DFT results

Si(110):H with one H per top Si, etch step (*Si)(*SiH)SiF2 + H2O(g) → (*Si)SiF2(OH) + *SiH2 (H2O breaking the Si-Si chain bond; once the site has reacted with 1 HF), lateral cell area of 1.25 nm² | r2SCAN+rVV10 (remark: this method missed its lab check on barriers) | activation energy from the adsorbed state: 1.22 eV | transition-state energy vs. reactants at infinite separation: 0.98 eV | backward reaction barrier: 1.19 eV
methyl-terminated amorphous SiO2 with residual OH (2.8 Si-CH3 and 1.4 OH per nm²), a model of SiOCH, reaction O-H* + Ru(C6H6)(chd) → O-Ru(chd)(C6H6·H)* (Ru(C6H6)(chd) = (benzene)(1,3-cyclohexadiene)ruthenium), lateral cell area: 1.45 nm² | r2SCAN+rVV10 (remark: this method missed its lab check on barriers; a higher saddle may lie on the way; a lower path may exist; one patch of a glass that a learned potential made; the slab may have a lower form) | activation barrier from the adsorbed state: 1.56 eV | ETS − E(separated reactants): 0.74 eV